First-principles data

- NiRhZnIn [Pmmm]: r2SCAN EFG tensor eigenvalue V_zz for Zn 3.12 ×10²¹ V/m², EFG asymmetry (Zn) 0.20, magnitude of the Zn quadrupole coupling constant 9.22 MHz, Zn NQR frequency ν_NQR (highest line) 2.74 MHz, EFG tensor eigenvalue V_zz for In 5.11 ×10²¹ V/m², EFG asymmetry (In) 0.09
- monoclinic Sn4Zn2Sr3 [C2/m, #12]: r2SCAN Zn–Sn nearest-neighbor distance 2.73 angstrom, Sr–Zn nearest-neighbor distance 3.28 angstrom, Sr–Sn nearest-neighbor distance 3.39 angstrom
- trigonal Mn2SCl2 [P-3m1, #164]: r2SCAN+rVV10 formation energy per atom -1.43 eV/atom
- RbAgYBr5 [C2/c]: r2SCAN+rVV10 Ag–Br nearest-neighbor distance 2.68 angstrom, Y–Br nearest-neighbor distance 2.77 angstrom, Rb–Br nearest-neighbor distance 3.34 angstrom